Simulation summary

At the HSE06 level, V_O near the a-Al₂O₃/a-SiO₂ interface (3.1 Å from interface 1 in a-SiO₂, coordinated by 2 Si) (remark: one site in one model; a metastable level; includes a wider rearrangement of the stack; this method missed its lab check) shows an Et − Ev (+1/0), a-SiO₂ of 1.73 eV and an E_CBM(a-SiO₂) − ε(+1/0) of 5.75 eV.
At the harmonic transition-state theory on r²SCAN+rVV10//rev-vdW-DF2 level, the reaction Ru(EtCp)2* → Ru(cyclo[C(CHCH3)CHCHCHCH])(EtCp)* + H* on Ru(0001) precovered with 7.5 NH per nm² (1.59 nm² cell) (remark: the same calculation in rev-vdW-DF2 missed its lab check on clean surfaces' barriers; may be too fast, as any rise to the separated fragments isn't counted) shows a lg(k_fwd/s⁻¹) at 200 °C of 3.9, a lg(k_fwd/s⁻¹) at 300 °C of 5.4 and a lg(k_fwd/s⁻¹) at 400 °C of 6.5.
According to r²SCAN + Boltzmann transport, bcc Mo(100) roughened by 0.5 monolayer of its own atoms on random lattice sites (configurational average (2 samples), supercell area A = 159 Å²) (remark: this method missed its lab check; the bare face reconstructs in this cell) has a 1 - p (0 for a specular surface) of 0.813 and a resistivity increase due to surface scattering times film thickness, per surface, for thick films of 10.41 μΩ cm nm.
According to ωB97M-V//r²SCAN+rVV10, the reaction O-H* + Hf(MeCp)2Me(OMe) → O-Hf(MeCp)2Me* + MeOH (Hf(MeCp)2Me(OMe) = methoxo(methyl)bis(methylcyclopentadienyl)hafnium) at a full inhibitor layer of butylphosphonic acid (bound by BuPO3H2 + OH* → PC4H10O3* + H2O; 3.4 per nm²) on a-SiO₂ (4.1 OH/nm²) (slab cell with a surface area of 1.45 nm²) (remark: not checked against measurements; one patch of a glass that a learned potential made; the separated products may be too high; the slab has a lower form) has an E(separated products) − E(separated reactants) of 1.83 eV.
At the optB88-vdW//rev-vdW-DF2 level, NiCp2 adsorbed on Ni/Si-terminated NiSi(111) precovered with 1.3 (Cp) per nm² (lateral cell area: 1.54 nm²) (remark: the same calculation in rev-vdW-DF2 missed its lab check on clean surfaces) shows an E_ads (negative if bound) of -1.57 eV and a shift in adsorption energy vs. the clean surface (positive if weaker) of 0.34 eV.
According to rev-vdW-DF2, the CH₂/Co(0001) adsorption system (remark: this method missed its lab check) has a reaction energy of formation from gaseous CH₄ and gaseous H₂ of 0.84 eV.
At the r2SCAN level, H interstitial in amorphous Ga-Zn-O (Ga:Zn = 1:1) (q = -1, O–H group with O–Zn = 1.94, 2.05 Å and H···O = 1.87 Å to the next O) (remark: a learned potential made the glass; this method's wavenumbers just missed their lab check) shows a calculated harmonic O-H stretch frequency of 3560 1/cm, an O–H bond distance of 0.975 Å and a net charge on H by Bader partitioning of 0.59 e.
At the r²SCAN+SOC level, scandium digermanide (space group Cmcm) (r2SCAN cell and atomic positions, with b > a > c) shows an areal ballistic conductance for transport normal to the (001) plane of 0.705 ×10¹⁵ S/m², an areal ballistic conductance for transport normal to the (100) plane of 0.592 ×10¹⁵ S/m², an areal ballistic conductance for transport normal to the (010) plane of 0.437 ×10¹⁵ S/m², an areal ballistic conductance for transport normal to the (110) plane of 0.586 ×10¹⁵ S/m², an areal ballistic conductance for transport normal to the (101) plane of 0.630 ×10¹⁵ S/m² and an areal ballistic conductance for transport normal to the (011) plane of 0.700 ×10¹⁵ S/m².